Computed values

Calculations on Cr<sub>3</sub>RuAs<sub>4</sub> [P2/m] with DFT-PBEsol yield a mean bond length between the Ru site and its 8 nearest neighbours of 2.564 Å.